Crystal	Symmetry	System	Functional	Remark	Result
orthorhombic Ag2Eu2Ge3	Cmcm	-	PBE+U	-	formation energy -0.44 eV/atom
tetragonal PdFeB2	I-4m2	in the FeNiB2 lattice	DFT (PBEsol)	-	calculated band gap 0.00 eV
trigonal LiNaS2	P3m1	-	PET-OMat-S (machine-learned potential)	-	volume 19.7 Å³/atom
tetragonal Co2LaGe2	I4/mmm	at 8 gigapascals	AM05	-	calculated band gap 0.00 eV
rhombohedral AlGa2ScO6	R3	-	MACE-MPA-0 (machine-learned potential)	without LO-TO splitting	highest zone-center phonon frequency 664 cm-1
monoclinic Ni5Pd3Si8	Cm	+3% [001] uniaxial strain	DFT (PBE)	-	density of states within about 0.4 eV of the Fermi level 0.326 states/eV per atom; energy relative to the unstrained cell 4.227 meV/atom; uniaxial stress, positive in tension 2.930 GPa
NiCu5	C2/m	-1% biaxial strain in the (001) plane	r2SCAN meta-GGA	-	density of states within about 0.2 eV of the Fermi level 0.391 states/eV per atom; energy relative to the unstrained cell 2.697 meV/atom; mean in-plane stress, positive in tension -3.550 GPa
tetragonal AlAgTe2	I-42d	under biaxial strain of +0.75% in the (001) plane	DFT (PBE)	-	hole mass (harmonic mean over directions) 0.246 m_e; energy relative to the unstrained cell 0.496 meV/atom; mean in-plane stress, positive in tension 0.336 GPa
rhombohedral InScN2	R-3m	-	r2SCAN meta-GGA	-	lowest optical phonon at the zone centre (negative if imaginary) 104.7 cm⁻¹
hexagonal TiTaN2	P-6	-	MACE-MPA-0 (machine-learned potential)	-	volume 10.7 Å³/atom
orthorhombic AuAl3Ag3Sb	Pmm2	-	PET-OMAD-S (machine-learned potential)	-	volume 18.1 Å³/atom
monoclinic PdPt3Ti4Si8	Pm	-	PET-OMat-S (machine-learned potential)	-	shear modulus (Hill average) 41.67 GPa; Young's modulus (Hill average) 113.0 GPa